First-principles data

β-Si₃N₄ (P6₃/m), interstitial Ta atom (Taᵢ), charge -2, spin 1/2, about C1 symmetry, nucleus: N with 3 Si at 1.73 to 1.74 Å, 3.4 Å from the atom with the most spin by r²SCAN on HSE06 geometries (remark: a lower, rearranged state exists; in a test radical the isotropic part was over 25% off the all-electron value) → isotropic ¹⁴N hyperfine coupling a 3.34 MHz, axial ¹⁴N hyperfine coupling b (A∥ = a + 2b) 0.71 MHz
wurtzite GaN (P63mc), Ga on N's site, charge -1, spin 1/2, about Cs symmetry, nucleus: N with 4 Ga at 1.92 to 1.96 Å, 3.28 Å from the atom with the most spin, mean of 4 alike by DD-PBE0 on HSE06 geometries → isotropic ¹⁴N hyperfine coupling a 16.6 MHz, axial ¹⁴N hyperfine coupling b (A∥ = a + 2b) 2.59 MHz, quadrupole coupling eQVzz/h of ¹⁴N -0.51 MHz, net spin on the atom (in its Voronoi cell) 0.054 electrons
Si2N2O (Cmc21), C on N's site, charge 0, spin 1/2, about C1 symmetry, nucleus: N with 3 Si at 1.72 to 1.73 Å, 2.82 Å from the atom with the most spin by DD-PBE0 on HSE06 geometries → isotropic ¹⁴N hyperfine coupling a 7.25 MHz, axial ¹⁴N hyperfine coupling b (A∥ = a + 2b) 1.55 MHz, quadrupole coupling eQVzz/h of ¹⁴N -2.19 MHz, net spin on the atom (in its Voronoi cell) 0.028 electrons
wurtzite AlN (P63mc), N on Al's site, charge +1, spin 1/2, about Cs symmetry, nucleus: N with 3 Al at 1.81 to 1.82 Å, 2.53 Å from the atom with the most spin by DD-PBE0 on HSE06 geometries → isotropic ¹⁴N hyperfine coupling a 13.2 MHz, axial ¹⁴N hyperfine coupling b (A∥ = a + 2b) 4.83 MHz, quadrupole coupling eQVzz/h of ¹⁴N -0.23 MHz, net spin on the atom (in its Voronoi cell) 0.096 electrons